At the r2SCAN+rVV10 level, the FePt2Au(11-20) surface (R-3m) (4.1-Å-thick slab) shows a density of states within about 0.2 eV of the Fermi level of 0.642 states/eV per atom, a spin polarisation near the Fermi level of -36.74 % and a largest spin moment on one atom of 3.344 μB.
At the BEEF-vdW level, the Y3Se2S2(001) surface (C2/m) (20.4-Å-thick slab) shows a density of states within about 0.2 eV of the Fermi level of 0.289 states/eV per atom.
At the r2SCAN+rVV10 level, the vanadium tetraphosphide(001) surface (C2/c) (8.1-Å-thick slab) shows a density of states within about 0.2 eV of the Fermi level of 0.535 states/eV per atom.
According to PBEsol, the MgScHfFe(110) surface (P4mm) (8.6-Å-thick slab) has a density of states within about 0.2 eV of the Fermi level of 0.752 states/eV per atom.
At the LDA level, HfIrCuAl (F-43m) shows a density of states within about 0.2 eV of the Fermi level of 0.610 states/eV per atom and a mean Fermi velocity of 4.093 10⁵ m/s.
At the HSEsol level, a two-dimensional (2D) nanosheet of tantalum diselenide (R-3m) (layer count 2) shows a density of states within about 0.2 eV of the Fermi level of 0.473 states/eV per atom.
According to PBEsol, the LaPdHg(10-10) surface (P-62m) (13.4-Å-thick slab) has a density of states within about 0.2 eV of the Fermi level of 0.777 states/eV per atom.
At the PBEsol level, the NbW2Mo(110) surface (Fm-3m) (6.7-Å-thick slab) shows a density of states within about 0.2 eV of the Fermi level of 1.083 states/eV per atom.
At the N12-SX level, the LaIrPtSi2(100) surface (P4/nmm) (8.4-Å-thick slab) shows a density of states within about 0.2 eV of the Fermi level of 0.390 states/eV per atom.
At the r2SCAN level, the InAuNiSn(010) surface (C2/m) (8.3-Å-thick slab) shows a density of states within about 0.2 eV of the Fermi level of 0.542 states/eV per atom.
At the PBEsol level, the Rh2NiAl4(0001) surface (R-3m) (20.0-Å-thick slab) shows a density of states within about 0.2 eV of the Fermi level of 0.337 states/eV per atom.
At the N12 level, the PdAuCuSn2(11-20) surface (P3m1) (6.6-Å-thick slab) (remark: doubtful) shows a density of states within about 0.2 eV of the Fermi level of 0.494 states/eV per atom.